Crystal, Space group, Method, Remark, Mixing energy relative to Ru₂Si₃ and Ni₂Si₃ in the P4̄c2 structure [meV atom⁻¹]
Ru₇NiSi₁₂, No. 21, DFT (PBEsol), doubtful: the cell and its end members may not have kept one structure, 26.41